DFT results

Pt1 Ru2 (#155)
functional: r2SCAN
ρ$_{0λ}$ along c: 5.584 10⁻¹⁶ Ω m²

Sn5Ge2Si3 (Imm2)
functional: rSCAN
DOS within ~0.2 eV of E$_{F}$: 0.078 states/eV per atom